First-principles data

Task: estimate the B2GP-PLYP-D3(BJ)//ωB97X-D3(BJ) result for the gas-phase dissociative electron attachment e⁻ + NiCp → Ni + Cp⁻ (remark: not checked against measurements).
Answer: Eth (thermochemical, 0 K) 1.05 eV

Task: estimate the PBE0-D3(BJ)//ωB97X-D3(BJ) result for the gas-phase DEA reaction CH2 + e⁻ → CH + H⁻ (remark: not checked against measurements).
Answer: Eth (thermochemical, 0 K) 3.92 eV

Task: estimate the r2SCAN-D4//ωB97X-D3(BJ) result for the gas-phase dissociative electron attachment e⁻ + SiMe3Cl → SiMe2Cl + CH3⁻ (remark: not checked against measurements).
Answer: Eth (thermochemical, 0 K) 3.77 eV

Q: What does CCSD(T)//ωB97X-D3(BJ) give for H-atom loss on electron ionization of gaseous WH2Cl3 (products: WHCl3⁺ + H + 2 e⁻) (remark: not checked against measurements; a structure keeps a stray imaginary mode)?
A: The Eth (thermochemical, 0 K) is 10.43 eV.